Calculated properties

We ran DFT (r2SCAN) on an interstitial C atom close to the interface between SiO2 and 4H-SiC(1-100) (1.0 Å into the amorphous SiO2 from interface 2, bonded to 1 C + 1 O at charge +2, bonded to 1 C + 1 O + 1 Si at charge -2) (remark: one site in one model; a metastable level in HSE06; the same calculation in HSE06 missed its lab check) and found that its transition level above valence band of 4H-SiC (+2/+1) is 0.01 eV.